| formula | system | functional | remark | infrared intensity (per cell, field normal to the surface) [km/mol] |
|---|---|---|---|---|
| hydroxylated (101) face of α-cristobalite SiO2 with 4.9 OH nm⁻² present as single silanols | band of the O-H stretch of weakly hydrogen-bonded OH bonded to Si (the higher in wavenumber of 2 such; one mode per cell) at the reacting site after the step O-H* + RuCpEt(CO)2 → O-Ru(C5H5)(CO)2* + C2H6, 1.6 nm² cell | GGA-PBEsol | not checked against measurements; the product may have lower forms | 77 |